Formula	Case	Theory	Remark	Energy required to fully detach neutral Cl without re-optimisation of any atomic positions [eV]
(111) face of silicon with one chlorine atom bonded to each outermost atom	recoil ejection of Cl from the surface, topmost Cl, bonded to 1 surface Si atom, initial velocity along the outward normal, 1.15 nm² supercell, T = 0 K	PBEsol on r²SCAN geometries	the same calculation in r2SCAN missed its lab check on differences between elements' cohesive energies	4.29